We ran r²SCAN on ZnTiNb2O8 in P2, no. 3 and found that its density ρ is 5.35 g/cm3, its formation energy with respect to competing phases is 23 meV/atom and its cohesive energy is 6.25 eV atom⁻¹.
We ran r²SCAN+rVV10 on WC-type zirconium monosulfide and found that its bulk modulus K is 151 GPa.
We ran r²SCAN on the (0001) surface of Hf3Co8Ga in R3m and found that its E_surf is 2.06 J/m^2.
When the (110) facet of MnCo in Pm-3m, no. 221 is calculated with r²SCAN, the electron work function is 4.35 eV.
When Ca5MgO6 in C2/m, no. 12 is calculated with G₀W₀@r²SCAN, the theoretical G0W0+SOC direct band gap is 6.96 eV and the theoretical energy of the minimum direct gap above E_g in G₀W₀ with SO coupling is 0.19 eV.
We ran vdW-DF-cx on Ca17MgGa18Se18S27 in P3m1, no. 156 and found that its net spin moment is 0.00 μB/atom.
When the (100) facet of TaGe in P213, no. 198 (slab: large) is calculated with RPBE, the DFT (RPBE) adsorption energy for H* is -0.35 eV.
We ran GGA-PBEsol on the (201) facet of B20 chromium monogermanide in P213, no. 198 and found that its E_surf is 1.81 J/m^2.